DFT results

| Compound | Symmetry | System | Method | Result |
|---|---|---|---|---|
| anatase TiO2 | I41/amd | +0.75% shear strain between [001] and [110] | GFN1-xTB (tight binding) | energy difference ΔE with respect to the unstrained lattice 0.066 meV atom⁻¹; σ_shear 0.310 GPa |
| zinc-blende GaN | F-43m | -0.8% uniaxial strain along [110] | Stillinger-Weber (force field) | energy difference ΔE with respect to the unstrained lattice 0.646 meV atom⁻¹; uniaxial stress σ (positive in tension) -2.289 GPa |
| palmierite-type Sr3V2O8 | - | -0.75% [1-100] uniaxial strain | MACE-MPA-0 (machine-learned potential) | energy difference ΔE with respect to the unstrained lattice 0.190 meV atom⁻¹; uniaxial stress σ (positive in tension) -0.552 GPa |
| rhombohedral Pb2CdSn2S5 | R-3m | +1% isotropic strain within the (0001) plane | r²SCAN | energy difference ΔE with respect to the unstrained lattice 1.295 meV atom⁻¹; average of the two in-plane principal stresses (tension taken as positive) 0.899 GPa |
| orthorhombic Zr2CoNi3Ge3 | Amm2 | (001) in-plane biaxial strain of +2%, no out-of-plane cell relaxation | PET-OMat-S (machine-learned potential) | energy difference ΔE with respect to the unstrained lattice 12.51 meV atom⁻¹; average of the two in-plane principal stresses (tension taken as positive) 6.586 GPa |
| rhombohedral Ru2AgCu4 | R3m | +1.5% isotropic strain within the (0001) plane | PET-OMAD-S (machine-learned potential) | energy difference ΔE with respect to the unstrained lattice 6.681 meV atom⁻¹; average of the two in-plane principal stresses (tension taken as positive) 5.323 GPa |
| MnCo5Ga2 | I4/mmm | +1% biaxial strain in the (110) plane | PET-OMat-S (machine-learned potential) | energy difference ΔE with respect to the unstrained lattice 1.270 meV atom⁻¹; average of the two in-plane principal stresses (tension taken as positive) 1.746 GPa |
| SC16 GaAs | Pa-3 | +2% uniaxial strain along [110], other dimensions held | r²SCAN | energy difference ΔE with respect to the unstrained lattice 3.433 meV atom⁻¹; uniaxial stress σ (positive in tension) 2.574 GPa |